Computed values

Task: estimate the r²SCAN result for the asymmetric 43° (-5 -3 4)/(0 -1 3) boundary in a θ-CuAl₂ bicrystal.
Answer: excess volume per area 0.04 Å